Calculated properties

Within PBEsol on HSE06 geometries, a H–In defect pair (H_i–In_Hf) in monoclinic HfO2 in P21/c (charge -1, spin 1/2, about C1 symmetry, nucleus: Hf with 7 O at 2.10 to 2.24 Å and 1 H at 2.38 Å, with the most spin) (remark: this charge is never the stable one) is found to have a net unpaired spin inside the atomic Voronoi polyhedron of 0.238 electrons. Within r²SCAN on HSE06 geometries, a Si–O defect pair (Si_C–O_C) in 4H-SiC (4H polytype, charge +1, spin 1/2, on the hexagonal site of C and the quasi-cubic site of C, about Cs symmetry, nucleus: Si with 4 C at 1.88 to 1.89 Å, 2.94 Å from the atom with the most spin) (remark: this charge is never the stable one) is found to have a net unpaired spin inside the atomic Voronoi polyhedron of 0.025 electrons.